With r2SCAN meta-GGA, we obtain for C substituting for O (site 2 of 8) in BiTaO4 [P-1] (6.25% C) (remark: doubtful: two programs disagree under PBEsol) a largest local magnetic moment (spin contribution) of 1.134 μ_B.
With r2SCAN meta-GGA, we obtain for a neutral vacancy on the Ta sublattice (4-fold site) in KTaO₃ (potassium tantalate) [C2/c] (40-atom cell) a largest local magnetic moment (spin contribution) of 0.651 μ_B.
With GGA-PBEsol, we obtain for a neutral Be self-interstitial in BeV₂O₆ [C2] (36-atom cell) (remark: doubtful: differences from other cells or methods may come from unequal k-meshes, smearings or other settings) a largest local magnetic moment (spin contribution) of 0.593 μ_B.
With GGA-PBEsol, we obtain for a neutral vacancy on the Hf sublattice in SrHfO₃ (strontium hafnate) [R-3c] (30-atom cell) (remark: doubtful: the cell's symmetry or starting geometry may have kept it from a lower structure) a largest local magnetic moment (spin contribution) of 0.471 μ_B.
With r2SCAN+rVV10, we obtain for LaMnF₅ [C2/c] (remark: not the ground state) a largest local magnetic moment (spin contribution) of 4.372 μ_B.
Calculations on a neutral P vacancy (site 4 of 7) in Al6BP7 [R3m] (56-atom cell) with r2SCAN meta-GGA yield a largest local magnetic moment (spin contribution) of 0.095 μ_B.
Calculations on a sheet of CoC₄N₂H₄Cl₂ with r2SCAN+rVV10 yield a largest local magnetic moment (spin contribution) of 2.554 μ_B.
With GGA-PBEsol, we obtain for a (100) film of LaCoNiAs2 (about 8 Å thick, with Nd for the outermost La) a largest local magnetic moment (spin contribution) of 3.324 μ_B.
With r2SCAN meta-GGA, we obtain for a (11-20) slab of Ta₂NbVN₄ [P-6m2] (5.8 Å film) (remark: doubtful: differences from other cells or methods may come from unequal k-meshes, smearings or other settings) a largest local magnetic moment (spin contribution) of 1.124 μ_B.
With HISS, we obtain for a (111) slab of Tl₂ReCl₆ [Fm-3m] (16.9 Å film) (remark: not the ground state) a largest local magnetic moment (spin contribution) of 2.180 μ_B.
Calculations on a (100) slab of CdVO₃ [Pnma] (21.4 Å film) with BEEF-vdW yield a largest local magnetic moment (spin contribution) of 0.967 μ_B.
Calculations on Mn₃Co₄Pt [P-4m2] with r2SCAN meta-GGA (remark: doubtful) yield a largest local magnetic moment (spin contribution) of 3.946 μ_B.
Calculations on a (001) slab of EuI₂ (europium(II) iodide) [Pnma] (8.2 Å film) with r2SCAN meta-GGA yield a largest local magnetic moment (spin contribution) of 6.974 μ_B.
With GGA-PBEsol, we obtain for VAlF₅ [Immm] a largest local magnetic moment (spin contribution) of 2.340 μ_B.
With r2SCAN+rVV10, we obtain for Nb incorporated on the Al sublattice (6-fold site) in theta-alumina (1 in 12) (remark: doubtful: differences from other cells or methods may come from unequal k-meshes, smearings or other settings) a largest local magnetic moment (spin contribution) of 1.105 μ_B.
Calculations on CuMn₂InSe₄ [I-42m] with optPBE-vdW yield a largest local magnetic moment (spin contribution) of 3.977 μ_B.